First-principles data

r²SCAN predicts that Sb$_3$Te$_4$ [P6$_3$/m] has a cell volume per atom of 34.7 Å^3/atom. HSEsol predicts that ordered SnS$_{0.5}$Te$_{0.5}$ [P4/mmm] has a theoretical band gap of 0.00 eV.